First-principles data

At the rSCAN level, a neutral S monovacancy (site 3 of 5) in monoclinic Sn₂Hf₂S₇Te [Cm, #8] (24-atom simulation cell, with respect to the elemental phases) (remark: doubtful: it includes the strain energy of another functional's geometry) shows a formation energy E_f of 1.87 eV.
At the SevenNet-0 (machine-learned potential) level, neutral Al on the Ti site in orthorhombic Al₄Ti [Immm, #71] (Al-rich environment, 35 atoms per supercell) shows a formation energy E_f of -0.59 eV.
According to MEAM (force field), a neutral vacancy in alpha-Zr [P6₃/mmc, #194] (36-atom simulation cell, with respect to the elemental phases) has a formation energy E_f of 2.13 eV. When Zr (β (bcc), Im-3m) is measured, the vacancy formation energy is 1.75 eV.
According to MACE-MPA-0+D3(BJ) (machine-learned potential), a neutral Ti monovacancy (site 2 of 2) in trigonal Ti₂ZrHfS₈ [P3m1, #156] (36-atom simulation cell, with respect to the elemental phases) has a formation energy E_f of 5.23 eV.